## CaI2 in P-3m1
vdW-DF2 results
theoretical smallest valence-to-conduction band separation at the same k-point: 3.79 eV

## Na2Ga2GeS6 in Fdd2
PBE0 results
theoretical smallest valence-to-conduction band separation at the same k-point: 4.57 eV
measured: band gap = 3.29 eV (orthorhombic)